DFT-PBEsol run on dreyerite (bismuth orthovanadate), (1 1 0) slab, 10.3 Å thin film finished: theoretical smallest direct gap = 2.524 eV
DFT-PBE run on Si2CGe (R3m, rhombohedral), neutral germanium self-interstitial (Ge_i), 28-site supercell, all Δμ = 0 relative to the elemental phases (remark: doubtful: it includes the strain energy of another functional's geometry) finished: ΔEf = 0.86 eV
DFT-PBEsol run on ordered Cd0.5Hg0.5Te (P-4m2, tetragonal) (remark: doubtful) finished: VRH shear modulus G = 11.02 GPa, aggregate Young's modulus Y (VRH) = 30.37 GPa, Poisson's ratio νH in the Hill approximation = 0.378, longitudinal wave velocity of the polycrystalline aggregate = 2.863 km s⁻¹, transverse elastic wave velocity in the polycrystal = 1.267 km s⁻¹, elastic-constant Debye temperature TD = 130.9 K
DFT-PBE run on Hf6ZrN7 (C2/m) finished: ΔEf = -1.76 eV per atom
EAM (force field) run on Ag2Al5 (R-3m, rhombohedral) finished: lowest ω_opt(Γ) (< 0 if imaginary) = 44.24 cm-1
DFT-PBE run on InGaAlSb3(11-20) surface (P3m1, trigonal), 9.0 Å thin film finished: ionisation energy = 4.67 eV
HSE06@PBE run on Na2Be2O3(0 0 1) surface (P2_1/c, monoclinic), 7.4 Å thin film finished: theoretical smallest direct gap = 4.639 eV
DFT (LDA) run on B4 magnesia(10-10) surface, 5.7 Å thin film finished: electron affinity (EA) = 2.98 eV [observed: MgO (Fm-3m): electron affinity = 1 eV]
DFT-HSE06 run on ordered In0.25Ga0.75As0.25P0.25Sb0.5(0 1 0) surface (Cm, monoclinic), 10.5 Å thin film finished: electron affinity (EA) = 3.92 eV
DFT-PBE run on CoCu (P-3m1, trigonal) finished: bulk modulus B = 177 GPa
HSE06@PBE run on Li3PS2Se2 (P-421m), (100) surface, 15.4 Å film finished: electron affinity (EA) = 3.72 eV
BLYP run on cubic BaPtAs finished: theoretical E_gap = 0.00 eV
DFT-PBE run on MoCoSi(1 1 0) surface (F-43m, cubic), 7.8 Å thin film finished: total magnetic moment per atom = 0.00 μB per atom
DFT-PBEsol run on Ti3CrCN3 (Cm, monoclinic) finished: total magnetic moment per atom = 0.19 μB per atom
PET-OMAD-S (machine-learned potential) run on KCu4Se3 (P4/mmm, tetragonal), neutral copper vacancy (V_Cu), 32-site supercell, all Δμ = 0 relative to the elemental phases finished: ΔEf = 0.11 eV
DFT (LDA) run on ReSTe(0 0 1) surface (F-43m, cubic), 5.0 Å thin film finished: workfunction = 4.87 eV